Computed values

MoAu₂ [C2/c, No. 15] was studied in MACE-MPA-0 (machine-learned potential), where its lowest zone-centre optic mode frequency (negative when imaginary) equals -158.7 cm-1. Within r²SCAN, Ta4NiIr7 [C2/m] (+2% biaxial strain in the (001) plane) is found to have a lowest zone-centre optic mode frequency (negative when imaginary) of 50.90 cm-1. BaAs [P-6m2] (on the lattice of BaSb) was studied in PBEsol, where its lowest zone-centre optic mode frequency (negative when imaginary) equals 52.20 cm-1. Pb₃GeO₈ [R3̄, No. 148] was studied in r²SCAN, where its lowest zone-centre optic mode frequency (negative when imaginary) equals 43.29 cm-1. LiGeNO [Pmmn] was studied in HSE06, where its lowest zone-centre optic mode frequency (negative when imaginary) equals 188.2 cm-1. Within MACE-MPA-0 (machine-learned potential), ZrCuSiAs-type CeCuOSe (on the lattice of CeCuOTe) is found to have a lowest zone-centre optic mode frequency (negative when imaginary) of 37.20 cm-1. Within PBEsol, LuO₂ [P1̄, No. 2] is found to have a lowest zone-centre optic mode frequency (negative when imaginary) of 56.78 cm-1. Hg3S2Te [R3m] was studied in PET-OMAD-S (machine-learned potential), where its lowest zone-centre optic mode frequency (negative when imaginary) equals 16.38 cm-1. WNi₂ [Immm, No. 71] (+2% biaxial strain in the (001) plane, other dimensions held) was studied in PBEsol, where its lowest zone-centre optic mode frequency (negative when imaginary) equals 129.4 cm-1. Within PET-OMat-S (machine-learned potential), Cd₂Zn₅STe₆ [R3m, No. 160] is found to have a lowest zone-centre optic mode frequency (negative when imaginary) of 19.65 cm-1. cesium peroxide [Cmce, No. 64] (+0.75% uniaxial strain along [010]) was studied in PBEsol, where its lowest zone-centre optic mode frequency (negative when imaginary) equals 35.56 cm-1, its direction-averaged optical dielectric constant equals 3.386 and its mean long-wavelength refractive index equals 1.840. ordered Sr₀.₇₅Ca₀.₂₅Se₂ [P2, No. 3] (+0.8% uniaxial strain along [001]) was studied in r²SCAN, where its lowest zone-centre optic mode frequency (negative when imaginary) equals 53.29 cm-1. Within CHGNet 0.3.0 (machine-learned potential), CdHgS2 [P-4m2] (at 2 GPa) is found to have a lowest zone-centre optic mode frequency (negative when imaginary) of 30.94 cm-1. Within r²SCAN, TaMo₂CrO₆ [R3, No. 146] (remark: doubtful) is found to have a lowest zone-centre optic mode frequency (negative when imaginary) of -36.16 cm-1. MgZnGa [P6₃/mmc, No. 194] was studied in r²SCAN, where its lowest zone-centre optic mode frequency (negative when imaginary) equals -44.81 cm-1. Within PBEsol, Mo2GeSi3 [P4mm] is found to have a lowest zone-centre optic mode frequency (negative when imaginary) of 164.9 cm-1, a phonon-limited basal-plane resistivity at room temperature of 20.01 uOhm cm, a ρc (phonon-limited, 300 K) of 14.14 uOhm cm, an EPC constant λ of 0.098 and an average distance an electron travels between collisions at room temperature of 31.55 nm. ordered Cs₀.₅Rb₀.₅BrF [I4mm, No. 107] (at 4 GPa) was studied in PBEsol, where its lowest zone-centre optic mode frequency (negative when imaginary) equals 31.50 cm-1, its direction-averaged optical dielectric constant equals 3.196, its mean long-wavelength refractive index equals 1.788 and its optical birefringence (extraordinary minus ordinary) equals 0.442. Within SOGGA11, Mo₂CuAl [P4/mmm, No. 123] is found to have a lowest zone-centre optic mode frequency (negative when imaginary) of 127.5 cm-1. In2AlN3 [P-3m1] was studied in PBEsol, where its lowest zone-centre optic mode frequency (negative when imaginary) equals 113.7 cm-1, its orientation-averaged phonon thermal conductivity at room temperature equals 8.116 W/(m·K), its 300 K lattice thermal conductivity (LTC) transverse to the c axis equals 7.774 W/(m·K), its κph ∥ c at room temperature equals 8.799 W/(m·K) and its lattice thermal conductivity (κxx + κyy + κzz)/3 at room temperature with one isotope per element equals 8.122 W/(m·K). Within r²SCAN, LaMo₂Si₂C [P4/mmm, No. 123] (+2.4% uniaxial strain along [110]) is found to have a lowest zone-centre optic mode frequency (negative when imaginary) of 114.3 cm-1. Within PBEsol, ordered In₀.₇₅Al₀.₂₅P [R3m, No. 160] is found to have a lowest zone-centre optic mode frequency (negative when imaginary) of 44.58 cm-1, an orientation-averaged phonon thermal conductivity at room temperature of 28.23 W/(m·K), a 300 K lattice thermal conductivity (LTC) transverse to the c axis of 31.97 W/(m·K) and a lattice thermal conductivity (κxx + κyy + κzz)/3 at room temperature with one isotope per element of 28.35 W/(m·K). MgPb2Sn2Te5 [Imm2] was studied in r²SCAN, where its lowest zone-centre optic mode frequency (negative when imaginary) equals -48.49 cm-1. BaLaSc2O6 [Fm-3m] was studied in SevenNet-l3i5 (machine-learned potential), where its lowest zone-centre optic mode frequency (negative when imaginary) equals -223.0 cm-1. ordered Rb₀.₅Li₀.₅CuBr₂ [I222, No. 23] was studied in r²SCAN, where its lowest zone-centre optic mode frequency (negative when imaginary) equals 27.17 cm-1.